crystal	space group	system	method	remark	result
Ta2CoNiSi2	R-3m, rhombohedral	-	r2SCAN+rVV10	-	density of electronic states g(E) within roughly 0.2 eV on either side of the Fermi level 0.763 states/eV per atom
Ga3B2Sb5	I-4m2	on the lattice of Al3B2Sb5	PBEsol	-	density of electronic states g(E) within roughly 0.2 eV on either side of the Fermi level 0.048 states/eV per atom
Y2Sc2BiS3	Cmmm, orthorhombic	-	PBEsol	-	density of electronic states g(E) within roughly 0.2 eV on either side of the Fermi level 0.429 states/eV per atom; Hill-averaged shear modulus GH 43.60 GPa; Young's modulus E in the Hill approximation 112.5 GPa; νH 0.290; polycrystalline longitudinal sound velocity 5.116 km/s; transverse sound velocity vt of the polycrystalline aggregate 2.781 km/s
ScNiGa	P-62m, hexagonal	uniaxially strained by -3% along [1-100]	r²SCAN	doubtful	density of electronic states g(E) within roughly 0.2 eV on either side of the Fermi level 0.650 states/eV per atom; total energy per atom referenced to zero strain 5.319 meV per atom
TaTiMn4B2	Amm2, orthorhombic	uniaxial [100] strain of +2.4%, laterally clamped	SOGGA	-	density of electronic states g(E) within roughly 0.2 eV on either side of the Fermi level 0.870 states/eV per atom; near-EF spin polarization -15.86 %; maximum local spin moment 0.348 μ_B
Y3Cu2Au	P4/mmm, tetragonal	-	HSEsol	-	density of electronic states g(E) within roughly 0.2 eV on either side of the Fermi level 0.456 states/eV per atom
Ti2ZnN MAX phase	-	under +1.12% shear between [0001] and [11-20]	r²SCAN	-	density of electronic states g(E) within roughly 0.2 eV on either side of the Fermi level 0.494 states/eV per atom; total energy per atom referenced to zero strain 0.461 meV per atom; shear stress component 1.014 GPa
HfNi2Si2	I4/mmm, tetragonal	uniaxially strained by -1.5% along [100]	PBEsol	-	density of electronic states g(E) within roughly 0.2 eV on either side of the Fermi level 0.540 states/eV per atom; total energy per atom referenced to zero strain 1.616 meV per atom; uniaxial stress (+ tensile, − compressive) -2.564 GPa
bcc niobium metal	-	-	WC	-	density of electronic states g(E) within roughly 0.2 eV on either side of the Fermi level 1.526 states/eV per atom; mean magnitude of the group velocity on the Fermi surface 5.622 10⁵ m/s
AlB2-type BaGa2	-	-	MGGAC	-	density of electronic states g(E) within roughly 0.2 eV on either side of the Fermi level 0.525 states/eV per atom; mean magnitude of the group velocity on the Fermi surface 3.154 10⁵ m/s
Pt2Ni3Pb4	P3m1	-	r2SCAN+SOC	-	density of electronic states g(E) within roughly 0.2 eV on either side of the Fermi level 0.510 states/eV per atom
Mg2Ir3Ga	R-3m, rhombohedral	-	r²SCAN	-	density of electronic states g(E) within roughly 0.2 eV on either side of the Fermi level 0.807 states/eV per atom; Hill-averaged shear modulus GH 58.14 GPa; Young's modulus E in the Hill approximation 157.3 GPa; elastic tensor component C11 276.9 GPa; elastic tensor component C12 164.3 GPa; elastic tensor component C13 109.8 GPa